| crystal | space group | functional | remark | formation energy [eV/atom] |
|---|---|---|---|---|
| rhombohedral ZnPbSeTe | R3m | AM05 | - | -0.31 |
| rhombohedral TlNaF₄ | R3̄m | LDA | - | -2.36 |
| trigonal Al₂Zr₄CN | P3̄m1 | SCAN | doubtful: it includes the strain energy of another functional's geometry | -1.01 |
| cubic CdAgMg₂ | Fm3̄m | PBEsol | - | -0.18 |
| orthorhombic Nb₂AsP | Imm2 | PET-OMAD-S (machine-learned potential) | - | -0.92 |
| orthorhombic HfK₄CO₆ | Imm2 | PBEsol | - | -2.05 |
| cubic barium tin oxide | - | PBE | doubtful: it includes the strain energy of another functional's geometry | -2.16 |
| ZrTiMo2Si4 | Pmm2 | r2SCAN | - | -0.30 |
| rhombohedral PdPtCs₄ | R3̄m | PET-OMat-S (machine-learned potential) | - | 0.00 |
| monoclinic AgKGeS₃ | P2₁ | PET-MAD-S 1.6 (machine-learned potential) | - | -0.71 |
| tetragonal FeNdLaO₄ | I4mm | PBEsol | doubtful | -2.77 |
| hexagonal WHfN₂ | P6̄m2 | SCAN | doubtful: it includes the strain energy of another functional's geometry | -1.01 |